Calculated properties

amorphous Al2O3 capped with amorphous ZrO2, O atom (bonded to 3 Zr at 2.04 to 2.21 Å; 2.0 Å from the defect's centre; 1.0 Å into the amorphous ZrO2 from the interface) at an O vacancy (charge +1; spin moment 1 μB; 1.8 Å into the amorphous ZrO2 from the interface) in a stack | PBEsol ΔSCF on HSE06 geometries (remark: atoms' shifts narrowly missed their lab check; one small model of the interface) | initial-state part of the defect-induced O 1s BE shift (same atom, with vs. without the defect) 0.47 eV | final-state contribution to the O 1s core-level shift relative to the same atom without the defect -0.04 eV
a-Si2N2O carrying 1.7 NH2, 3.4 OH and 3.4 NH groups per square nanometre, O atom (bonded to Si of the surface) of reacted O2 (split into O (on N) and O (on Si)), coverage 0.85 per nm² | r2SCAN ΔSCF on r2SCAN+rVV10 geometries (remark: its lab check passed, but had no case like this; one small patch, and a learned potential made the glass; the surface is metastable, as it has a lower form; other products may be lower) | initial-state part of BE(O 1s) − BE(substrate O 1s) -0.24 eV
α-cristobalite SiO2(101) with 4.9 single silanols per nm², O atom (in C4H12NO3Si; bonded to H and O; donating an H bond to O) of the adsorbed product of the step O-SiH2(NEt2)* + O3 → O-SiH(NEt2)(OOOH)* (earlier: SiH2(NEt2)2 binds at O-H and loses NEt2 as HNEt2), coverage 0.61 per nm² | r2SCAN ΔSCF on r2SCAN+rVV10 geometries (remark: its lab check passed, but had no case like this; the product may have lower forms) | initial-state part of BE(O 1s) − BE(substrate O 1s) 1.94 eV
bare Ir(111), O atom (bonded to C and Ir; one of 3 alike) of intact adsorbed Ir(acac)3, coverage 0.63 per nm² | r2SCAN ΔSCF on r2SCAN+rVV10 geometries (remark: not checked against measurements) | initial-state part of the O 1s shift (relative to O bonded to C and Ir in gaseous Ir(acac)3, after adding the adsorbate-free surface's work function) 2.13 eV
fluorinated (111) face of bixbyite-structured Y2O3 carrying 3.1 bridging fluorine atoms per square nanometer, O atom (in C5HF6O2; bonded to C, and to Y of the surface; one of 2 alike) of reacted hexafluoroacetylacetone (enol) (split into C5HF6O2 (on Y) and H (on O)), coverage 0.52 per nm² | r2SCAN ΔSCF on r2SCAN+rVV10 geometries (remark: not checked against measurements; other products may be lower) | initial-state part of the O 1s shift (relative to O bonded to C in gaseous Hhfac) -0.64 eV
pristine TiN(100), O atom (in C4H10AlO; bonded to C and Al, and to Ti of the surface) of the adsorbed product of the step AlMe2(OiPr) → AlMe(OiPr)* + Me*, coverage 0.86 per nm² | r2SCAN ΔSCF on r2SCAN+rVV10 geometries (remark: not checked against measurements; the program warned about the relaxation's electronic state; the product may have lower forms) | initial-state part of the O 1s shift (relative to O bonded to C and Al in gaseous AlMe2(OiPr), after adding the adsorbate-free surface's work function) 0.44 eV
C-type (bixbyite) In2O3(111) without adsorbates, O atom (in HO2; bonded to H and O, and to In of the surface) of reacted H2O2 (split into HO2 (on In) and H (on O)), coverage 0.56 per nm² | r2SCAN ΔSCF on r2SCAN+rVV10 geometries (remark: other products may be lower) | initial-state part of BE(O 1s) − BE(substrate O 1s) 2.94 eV
amorphous In2O3 capped with amorphous HfO2, O atom (bonded to 3 In at 2.04 to 2.30 Å; 3.7 Å from the defect's centre; 4.1 Å into the amorphous In2O3 from the interface) at an O vacancy with 2 N in place of 2 O beside it (charge +3; spin moment 1 μB; 1.0 Å into the amorphous In2O3 from the interface) in a stack | PBEsol ΔSCF on HSE06 geometries (remark: atoms' shifts narrowly missed their lab check; one small model of the interface; includes a wider rearrangement of the stack; an unsure alignment; atoms move off their sites; the defect has rebonded away from its first site) | initial-state O 1s CLS vs. the mean line of the defect-free a-In2O3 interior 0.23 eV | final-state term in ΔE_B(O 1s), taking the interior mean of the defect-free amorphous In2O3 as zero -0.04 eV
SiO2 on (110)-oriented Si0.75Ge0.25 strained to match the silicon lattice, O atom (bonded to 2 Si at 1.61 to 1.65 Å with an angle of 138°; 3.3 Å from the defect's centre; 0.4 Å into the amorphous SiO2 from the interface) at a Si dangling bond (backed by three Si, a centre of the Pb family) (charge 0; spin moment 1 μB; 1.0 Å into the Si0.75Ge0.25 from the interface) in a stack | PBEsol ΔSCF on HSE06 geometries (remark: atoms' shifts narrowly missed their lab check; one small model of the interface) | initial-state O 1s CLS vs. the mean line of the defect-free a-SiO2 interior 0.05 eV | final-state term in ΔE_B(O 1s), taking the interior mean of the defect-free amorphous SiO2 as zero -1.07 eV
hydroxylated hexagonal La2O3(0001) (10.0 OH/nm²), O atom (in HO2; bonded to H and O, and to La of the surface; donating an H bond to O) of the adsorbed product of the step OH* + H2O2 → OOH* + H2O, coverage 0.83 per nm² | r2SCAN ΔSCF on r2SCAN+rVV10 geometries (remark: not checked against measurements; one of several forms of this termination; the surface is metastable, as it has a lower form; the product may have lower forms) | initial-state O 1s core-level shift vs. O bonded to H and O in gas-phase H2O2 -1.60 eV
bare α-Al2O3(0001), O atom (bonded to C, and to Al of the surface; O-C 1.17 Å, O-surface Al 2.05 Å; one of 2 alike) of intact adsorbed dicobalt hexacarbonyl tert-butylacetylene, coverage 0.73 per nm² | r2SCAN ΔSCF on r2SCAN+rVV10 geometries (remark: its lab check passed, but had no case like this; a bond of the surface opens) | initial-state part of BE(O 1s) − BE(substrate O 1s) 4.69 eV
amorphous Al2O3 on amorphous InGa3Zn2O8, O atom (bonded to 3 Al at 1.79 to 1.82 Å; 2.6 Å from the defect's centre; 5.3 Å into the amorphous Al2O3 from the other interface) at an O vacancy with added N (charge 0; spin moment 1 μB; 5.2 Å into the amorphous Al2O3 from the interface) in a stack | PBEsol ΔSCF on HSE06 geometries (remark: atoms' shifts narrowly missed their lab check; one small model of the interface; includes a wider rearrangement of the stack) | initial-state part of the defect-induced O 1s BE shift (same atom, with vs. without the defect) 0.02 eV | final-state contribution to the O 1s core-level shift relative to the same atom without the defect -0.17 eV
Al2O3 on Al0.25Ga0.75N(0001), O atom (bonded to 2 Al at 1.82 to 1.83 Å and 1 Ga at 1.95 Å; 2.5 Å from the defect's centre; 1.0 Å into the amorphous Al2O3 from the interface at the Ga face (0001) of Al0.25Ga0.75N) at an O vacancy (charge +1; spin moment 1 μB; 3.0 Å into the amorphous Al2O3 from the interface at the Ga face (0001) of Al0.25Ga0.75N) in a stack | PBEsol ΔSCF on HSE06 geometries (remark: atoms' shifts narrowly missed their lab check; one small model of the interface; the glass has partly ordered) | initial-state part of the defect-induced O 1s BE shift (same atom, with vs. without the defect) 0.75 eV | final-state contribution to the O 1s core-level shift relative to the same atom without the defect -0.25 eV
amorphous HfO2 bearing 6.7 fluorine atoms per square nanometer, surface O atom (bonded to 2 Hf, and to O of the adsorbate; 2.3 Å below the adsorbate-free surface's top heavy atom) beside adsorbed atomic O, coverage 0.84 per nm² | r2SCAN ΔSCF on r2SCAN+rVV10 geometries (remark: its lab check passed, but had no case like this; one small patch, and a learned potential made the glass; the surface is metastable, as it has a lower form; a bond of the surface opens) | initial-state part of BE(O 1s) − BE(substrate O 1s) 2.08 eV
SiO2 film on the Si(111) substrate in model 2, O atom (bonded to 2 Si at 1.61 to 1.66 Å with an angle of 140°; 3.8 Å from the defect's centre; at the interface) at a Si dangling bond (backed by three Si, a centre of the Pb family) (charge 0; spin moment 1 μB; 1.6 Å into the Si from the interface) in a stack | PBEsol ΔSCF on HSE06 geometries (remark: atoms' shifts narrowly missed their lab check; one small model of the interface) | initial-state part of the defect-induced O 1s BE shift (same atom, with vs. without the defect) 0.00 eV | final-state contribution to the O 1s core-level shift relative to the same atom without the defect -0.01 eV